Crystal	Case	Functional	Remark	Result
hydroxylated monoclinic ZrO2(-111) surface (4.5 bridging OH/nm²)	surface Zr atom (bonded to 6 O, and to O of the adsorbate; 1.6 Å below the adsorbate-free surface's top heavy atom) beside intact adsorbed Mo(CO)6, surface coverage 0.75 nm⁻²	r²SCAN ΔSCF on r²SCAN+rVV10 geometries	its lab check passed, but had no case like this; less sure for a transition metal in a compound	Zr 3d5/2 BE shift from the substrate signal -0.20 eV; initial-state Zr 3d5/2 chemical shift referenced to the substrate signal -0.28 eV; final-state term of ΔE_B(Zr 3d5/2) relative to the substrate peak 0.08 eV
(P, N)-codoped TiO2 in the α-PbO2 structure (1 P_Ti + 1 N_O in 8 f.u.)	lowest-energy config. found, stress σ = 0	LDA	the same calculation in r2SCAN+rVV10 missed its lab check; these methods wrongly put other TiO2 phases below rutile; the α-PbO2-type cell's phonons weren't tested	total energy referenced to the rutile polymorph 12.6 meV per formula unit